First-principles data

compound  space group  theory  result
EuYSi$_{2}$O$_{7}$  C2, No. 5  r2SCAN meta-GGA  mean Bader charge (Eu) 2.18 e; mean Bader charge (Y) 2.31 e; mean Bader charge (Si) 3.33 e; mean Bader charge (O) -1.59 e
CuAu$_{6}$Sn  P4/mmm, No. 123  r2SCAN meta-GGA  energy of formation 0.02 eV per atom
tetragonal LaOF  -  r2SCAN meta-GGA  field gradient Vzz (La) 3.51 ×10²¹ V/m²; field gradient's asymmetry (La) 0.00; quadrupole coupling size (La) 17.5 MHz; highest NQR line (La) 3.74 MHz; field gradient Vzz (O) 0.147 ×10²¹ V/m²; field gradient's asymmetry (O) 0.01
C$_{6}$H$_{20}$N$_{2}$S$_{6}$  P2/c, No. 13  r2SCAN+rVV10  electrons per atom (filled shells, C 2p) 3.1; band centre from the valence band top (filled shells, C 2p) -6.50 eV; electrons per atom (filled shells, H 1s) 0.6; band centre from the valence band top (filled shells, H 1s) -6.33 eV; electrons per atom (filled shells, N 2p) 2.6; band centre from the valence band top (filled shells, N 2p) -7.73 eV
La$_{2}$Ir$_{3}$PdAl$_{4}$  P$\bar{4}$m2, No. 115  r2SCAN meta-GGA  reflectance (450 nm) 56 %; reflectance (550 nm) 51 %; reflectance (633 nm) 52 %; reflectance (650 nm) 52 %
BaAg$_{2}$GeTeS$_{3}$  P1, No. 1  r2SCAN+rVV10  bulk over shear modulus 2.28; longitudinal sound speed 3.22 km/s; transverse sound speed 1.69 km/s; mean sound speed 1.89 km/s; Debye temperature 192 K; minimum lattice thermal conductivity 0.43 W/(m K)
Ag$_{4}$InF$_{7}$  P$\bar{1}$, No. 2  r2SCAN meta-GGA  gap slope with pressure -17.0 meV/GPa; computed gap slope with log volume 0.56 eV; computed least direct gap slope with log volume 0.14 eV; hydrostatic bulk modulus 33.1 GPa
SrPd$_{2}$Pt$_{3}$  P6/mmm, No. 191  r2SCAN meta-GGA  states at the Fermi level 0.59 per eV per atom
La6Mg2CoN  I4/m  r2SCAN meta-GGA  electrons per atom (filled shells, La 5d) 2.2; band centre from the Fermi level (filled shells, La 5d) -1.31 eV; electrons per atom (filled shells, La 4f) 0.2; band centre from the Fermi level (filled shells, La 4f) -1.32 eV; electrons per atom (filled shells, Co 3d) 8.0; band centre from the Fermi level (filled shells, Co 3d) -1.72 eV
Sr$_{2}$Pd$_{3}$ZnSn$_{4}$  P$\bar{4}$m2, No. 115  r2SCAN meta-GGA  permittivity at 633 nm (ε1) -7.3; permittivity at 633 nm (ε2) 12
CrTeSe$_{4}$  C2/m, No. 12  r2SCAN+rVV10  plasma frequency 0.51 eV; rms Fermi velocity 1.39 ×10⁵ m/s; resistivity times mean free path 298 ×10⁻¹⁶ Ω m²; lowest plasma frequency 0.39 eV; highest plasma frequency 0.65 eV; resistivity times mean free path along best axis 210 ×10⁻¹⁶ Ω m²
EuRuCdH$_{6}$  F$\bar{4}$3m, No. 216  r2SCAN meta-GGA  energy above hull 0.0 meV/atom; cohesive energy 2.98 eV/atom; density 6.82 g/cm³
Sr$_{2}$Ag$_{5}$Al$_{5}$  Amm2, No. 38  r2SCAN meta-GGA  elastic constant (C44) 28.0 GPa; elastic constant (C55) 47.3 GPa; elastic constant (C66) 36.1 GPa
Mg$_{2}$Pt$_{5}$Cu  I4/mmm, No. 139  r2SCAN meta-GGA  states at the Fermi level 0.56 per eV per atom
Ce$_{4}$TiO$_{4}$Se$_{4}$  C2/m, No. 12  HSE06 hybrid DFT  computed least direct gap 0.81 eV
YMgInGe$_{2}$  P3m1, No. 156  r2SCAN meta-GGA  volume 23.4 Å³ per atom
Ti$_{3}$Nb$_{2}$Ga  P$\bar{3}$m1, No. 164  r2SCAN meta-GGA  electrons per atom (filled shells, Ga 4p) 2.6; band centre from the Fermi level (filled shells, Ga 4p) -2.39 eV
Fe$_{3}$Rh$_{4}$Si  I4/mmm, No. 139  r2SCAN meta-GGA  magnetisation 1.39 T; spin polarisation at Fermi level -51 %
MgInCrO4  P4122  r2SCAN+U  mean Bader charge (Mg) 1.75 e; mean Bader charge (In) 1.93 e; mean Bader charge (Cr) 1.86 e; mean Bader charge (O) -1.38 e
Y$_{10}$Bi$_{3}$Te$_{3}$  P$\bar{6}$2m, No. 189  r2SCAN+rVV10  mean Bader charge (Y) 1.17 e; mean Bader charge (Bi) -2.06 e; mean Bader charge (Te) -1.83 e
Na6Pb3P4S16  R3m  r2SCAN meta-GGA  elastic constant (C11) 46.5 GPa; elastic constant (C12) 17.6 GPa; elastic constant (C13) 13.7 GPa; elastic constant (C33) 41.3 GPa; elastic constant (C44) 13.5 GPa; elastic constant (C14) -1.9 GPa
Mn7O12  Im-3  r2SCAN+U  field gradient Vzz (O) -9.87 ×10²¹ V/m²; field gradient's asymmetry (O) 0.61; quadrupole coupling size (O) 6.11 MHz; highest NQR line (O) 1.73 MHz
MgCu4Au  F-43m  r2SCAN meta-GGA  mean Bader basin volume (Mg) 5.7 Å³; mean Bader basin volume (Cu) 13.3 Å³; mean Bader basin volume (Au) 22.5 Å³
Sr6ZrO8  Fm-3m  GW (G₀W₀@r2SCAN)  computed band gap 5.94 eV